Hg8Cu16Si7PoTe32 [P-42m]; r2SCAN; mass density 6.47 g/cm^3; E_hull (compound itself excluded from the hull) 20 meV atom⁻¹; energy of cohesion 2.84 eV per atom
lead cadmium sulfide (Pb2CdS3) [P3m1]; r2SCAN+rVV10; mass density 7.17 g/cm^3; E_hull (compound itself excluded from the hull) 30 meV atom⁻¹; energy of cohesion 3.47 eV per atom
calcium magnesium oxide (CaMg7O8) [Fm-3m]; PBEsol; mass density 3.54 g/cm^3; E_hull (compound itself excluded from the hull) 53 meV atom⁻¹
vanadium molybdenum oxide (V2Mo2O11) [P-1]; r2SCAN; mass density 3.87 g/cm^3; energy of cohesion 5.69 eV per atom
barium strontium magnesium nitride (BaSrMg4N4) [P-3m1]; r2SCAN+rVV10; mass density 4.23 g/cm^3; E_hull (compound itself excluded from the hull) 36 meV atom⁻¹; energy of cohesion 3.93 eV per atom
protactinium arsenide (Pa3As4) [I-43d]; r2SCAN; mass density 10.37 g/cm^3; E_hull (compound itself excluded from the hull) -39 meV atom⁻¹; energy of cohesion 5.56 eV per atom; N(EF) 1.31 per eV per atom
Co2NbAl intermetallic [P6_3/mmc]; r2SCAN; mass density 7.24 g/cm^3; E_hull (compound itself excluded from the hull) 164 meV atom⁻¹; energy of cohesion 5.15 eV per atom; N(EF) 0.11 per eV per atom
hafnium indium boride (HfInB) [C2/m], no spin; r2SCAN; mass density 10.39 g/cm^3; energy of cohesion 5.57 eV per atom; N(EF) 0.45 per eV per atom
barium yttrium oxide (Ba3Y4O9) [R3]; r2SCAN; mass density 5.55 g/cm^3; E_hull (compound itself excluded from the hull) 11 meV atom⁻¹; energy of cohesion 6.48 eV per atom
ScTiCo2Si2 [P21/c]; r2SCAN; mass density 5.38 g/cm^3; E_hull (compound itself excluded from the hull) 15 meV atom⁻¹; energy of cohesion 5.34 eV per atom; N(EF) 0.38 per eV per atom
cesium copper gold phosphide (CsCu5AuP2) [P4/nmm]; r2SCAN; mass density 6.97 g/cm^3; E_hull (compound itself excluded from the hull) 15 meV atom⁻¹; energy of cohesion 3.60 eV per atom; N(EF) 0.29 per eV per atom
Ta2Sc4C4O [P-3m1]; r2SCAN; mass density 7.14 g/cm^3; energy of cohesion 7.24 eV per atom; N(EF) 0.211 per eV per atom
CuBa2KB12Se2 [C222_1]; r2SCAN; mass density 4.48 g/cm^3; energy of cohesion 5.45 eV per atom
tantalum tungsten carbide (TaW3C4) [P6_3/mmc]; r2SCAN; mass density 15.15 g/cm^3; E_hull (compound itself excluded from the hull) 122 meV atom⁻¹; energy of cohesion 7.97 eV per atom; N(EF) 0.22 per eV per atom
Li3SbO6H6Cl2 [C2]; r2SCAN+rVV10; mass density 2.69 g/cm^3; E_hull (compound itself excluded from the hull) 33 meV atom⁻¹; energy of cohesion 3.82 eV per atom
Pt2In3Pb [Pn-3m]; PBEsol; mass density 11.58 g/cm^3; E_hull (compound itself excluded from the hull) 34 meV atom⁻¹; N(EF) 0.37 per eV per atom